Simulation summary

Crystal, Symmetry, Case, Method, Average DOS within approximately ±0.2 eV of the Fermi level [states/eV per atom], Degree of spin polarisation around EF [%], Maximum local spin moment [μ_B]
RuNbO4, "Cmmm, #65", sheared by +0.75% between the [001] and [010] axes, AM05, 0.632, -39.59, 0.504